perovskite KTaO3, (001) film at -2% biaxial strain, space group P4mm, pseudocubic axes a ≤ b; DFT-LDA (remark: the same calculation in r2SCAN+rVV10 missed its lab check; the cell is polar, so this may be a frozen ferroelectric's response; r2SCAN+rVV10 missed a lab check of how strain shifts anatase's soft mode; the soft mode is very sensitive to the pseudopotentials); polar soft-mode frequency ωSM along a: 163 cm⁻¹; soft-mode wavenumber along b: 163 cm⁻¹; soft-mode wavenumber along c: 180 cm⁻¹; soft-mode fraction of the ionic dielectric tensor component ε_ion,aa: 0.61; b-axis soft-mode contribution normalized to the b-axis ionic dielectric constant: 0.61; soft-mode fraction of the ionic dielectric constant along c: 0.13
Ruddlesden-Popper phase Ba2TiO4, (001) thin film, 0% in-plane biaxial strain, I4/mmm, ideal Ruddlesden-Popper setting with a ≤ b; DFT-LDA (remark: the same calculation in r2SCAN+rVV10 missed its lab check; functionals disagree on whether it's polar; r2SCAN+rVV10 missed a lab check of how strain shifts anatase's soft mode); polar soft-mode frequency ωSM along a: 71 cm⁻¹; soft-mode wavenumber along b: 71 cm⁻¹; soft-mode wavenumber along c: 193 cm⁻¹; soft-mode fraction of the ionic dielectric tensor component ε_ion,aa: 0.99; b-axis soft-mode contribution normalized to the b-axis ionic dielectric constant: 0.99; soft-mode fraction of the ionic dielectric constant along c: 0.50
rock-salt MgO with 4 Be for Mg in 16 formula units, one quasi-random cell, (001) film clamped to the lattice of TiN, space group P1, pseudocubic axes a ≤ b; DFT-LDA (remark: the same calculation in r2SCAN+rVV10 missed its lab check; r2SCAN+rVV10 missed a lab check of how strain shifts anatase's soft mode); polar soft-mode frequency ωSM along a: 383 cm⁻¹; soft-mode wavenumber along b: 383 cm⁻¹; soft-mode wavenumber along c: 503 cm⁻¹; soft-mode fraction of the ionic dielectric tensor component ε_ion,aa: 0.10; b-axis soft-mode contribution normalized to the b-axis ionic dielectric constant: 0.14; soft-mode fraction of the ionic dielectric constant along c: 0.10
TiO2 (rutile), (001) thin film with 50% of the strain needed to lattice-match RuO2, P42/mnm structure, referred to ideal rutile axes a ≤ b; GGA-PBEsol (remark: the same calculation in r2SCAN+rVV10 missed its lab check; r2SCAN+rVV10 missed a lab check of how strain shifts anatase's soft mode; undoped rutile TiO2 comes out much too soft); polar soft-mode frequency ωSM along a: 116 cm⁻¹; soft-mode wavenumber along b: 116 cm⁻¹; soft-mode wavenumber along c: 93 cm⁻¹; soft-mode fraction of the ionic dielectric tensor component ε_ion,aa: 0.98; b-axis soft-mode contribution normalized to the b-axis ionic dielectric constant: 0.98; soft-mode fraction of the ionic dielectric constant along c: 1
anatase TiO2 co-doped with 1 N substituting for O and 1 interstitial H per 8 formula units, configuration: lowest energy found, stress: zero, space group: Cm, axes: ideal anatase with a ≤ b; r2SCAN+rVV10 (remark: this method missed its lab check); polar soft-mode frequency ωSM along a: 209 cm⁻¹; soft-mode wavenumber along b: 199 cm⁻¹; soft-mode wavenumber along c: 334 cm⁻¹; soft-mode fraction of the ionic dielectric tensor component ε_ion,aa: 0.13; b-axis soft-mode contribution normalized to the b-axis ionic dielectric constant: 0.12; soft-mode fraction of the ionic dielectric constant along c: 0.80
anatase TiO2 with zinc replacing 1 of the titanium atoms and 1 zinc interstitial in every 8 formula units, lowest-energy configuration found, zero stress, space group P1, axes of the ideal anatase cell with a ≤ b; r2SCAN+rVV10 (remark: this method missed its lab check; the cell is polar, so this may be a frozen ferroelectric's response); polar soft-mode frequency ωSM along a: 271 cm⁻¹; soft-mode wavenumber along b: 225 cm⁻¹; soft-mode wavenumber along c: 261 cm⁻¹; soft-mode fraction of the ionic dielectric tensor component ε_ion,aa: 0.19; b-axis soft-mode contribution normalized to the b-axis ionic dielectric constant: 0.18; soft-mode fraction of the ionic dielectric constant along c: 0.12
NaCl-type MgO with 1 Sr substituted for Mg per 16 formula units, stress-free, space group Im-3m, pseudocubic axes a ≤ b ≤ c; DFT-LDA (remark: the same calculation in r2SCAN+rVV10 missed its lab check); polar soft-mode frequency ωSM along a: 263 cm⁻¹; soft-mode wavenumber along b: 263 cm⁻¹; soft-mode wavenumber along c: 263 cm⁻¹; soft-mode fraction of the ionic dielectric tensor component ε_ion,aa: 0.15; b-axis soft-mode contribution normalized to the b-axis ionic dielectric constant: 0.15; soft-mode fraction of the ionic dielectric constant along c: 0.15
anatase TiO2 with 1 Y for Ti and 1 Cl for O in 16 formula units, lowest arrangement found, stress-free, space group Pm, the ideal anatase cell's axes a ≤ b; r2SCAN+rVV10 (remark: this method missed its lab check; the cell is polar, so this may be a frozen ferroelectric's response); polar soft-mode frequency ωSM along a: 268 cm⁻¹; soft-mode wavenumber along b: 55 cm⁻¹; soft-mode wavenumber along c: 326 cm⁻¹; soft-mode fraction of the ionic dielectric tensor component ε_ion,aa: 0.24; b-axis soft-mode contribution normalized to the b-axis ionic dielectric constant: 0.24; soft-mode fraction of the ionic dielectric constant along c: 0.14
perovskite SrTiO3 with 1 Mg and 1 W both substituting for Ti per 4 formula units, lowest-energy configuration found, zero stress, space group P-1, pseudocubic axes with a ≤ b ≤ c; DFT-LDA (remark: the same calculation in r2SCAN+rVV10 missed its lab check; omits the quantum motion that keeps real SrTiO3 non-polar); polar soft-mode frequency ωSM along a: 82 cm⁻¹; soft-mode wavenumber along b: 82 cm⁻¹; soft-mode wavenumber along c: 101 cm⁻¹; soft-mode fraction of the ionic dielectric tensor component ε_ion,aa: 0.24; b-axis soft-mode contribution normalized to the b-axis ionic dielectric constant: 0.15; soft-mode fraction of the ionic dielectric constant along c: 0.69
rutile TiO2 with 2 Sr for Ti and 2 O vacancies in 8 formula units, lowest arrangement found, stress-free, space group P1, the ideal rutile cell's axes a ≤ b; r2SCAN+rVV10 (remark: this method missed its lab check; the rutile cell is probably only metastable; the rutile cell is partly reconstructed; functionals give different forms of the rutile cell; undoped rutile TiO2 comes out much too soft); polar soft-mode frequency ωSM along a: 73 cm⁻¹; soft-mode wavenumber along b: 251 cm⁻¹; soft-mode wavenumber along c: 306 cm⁻¹; soft-mode fraction of the ionic dielectric tensor component ε_ion,aa: 0.18; b-axis soft-mode contribution normalized to the b-axis ionic dielectric constant: 0.10; soft-mode fraction of the ionic dielectric constant along c: 0.08
a (111) superlattice of perovskite SrTiO3 and CaHfO3, 3 and 1 cation planes in turn, stress-free, space group R3, pseudocubic axes a ≤ b ≤ c; r2SCAN+rVV10 (remark: this method missed its lab check; the cell is polar, so this may be a frozen ferroelectric's response; omits the quantum motion that keeps real SrTiO3 non-polar); polar soft-mode frequency ωSM along a: 167 cm⁻¹; soft-mode wavenumber along b: 166 cm⁻¹; soft-mode wavenumber along c: 166 cm⁻¹; soft-mode fraction of the ionic dielectric tensor component ε_ion,aa: 0.35; b-axis soft-mode contribution normalized to the b-axis ionic dielectric constant: 0.16; soft-mode fraction of the ionic dielectric constant along c: 0.40
a (001) superlattice of anatase TiO2 and HfO2, 1 and 1 cation planes in turn, stress-free, space group C2, the ideal anatase cell's axes a ≤ b; r2SCAN+rVV10 (remark: this method missed its lab check; the cell is polar, so this may be a frozen ferroelectric's response); polar soft-mode frequency ωSM along a: 97 cm⁻¹; soft-mode wavenumber along b: 97 cm⁻¹; soft-mode wavenumber along c: 97 cm⁻¹; soft-mode fraction of the ionic dielectric tensor component ε_ion,aa: 0.53; b-axis soft-mode contribution normalized to the b-axis ionic dielectric constant: 0.53; soft-mode fraction of the ionic dielectric constant along c: 0.41